formula & system & method & remark & Cl–Ru bond length to the adsorbate [Å] \\
\hline
Si(111), with one Cl on each top Si atom & surface Cl atom (bonded to Ru of the adsorbate; 2.3 Å above the adsorbate-free surface's top heavy atom) beside reacted RuO4 (split into ClO2Ru (with Cl from the slab, on Si) and 2 × O (on Si)), coverage 0.87 per nm² & r2SCAN+rVV10 & other products may be lower & 2.21 \\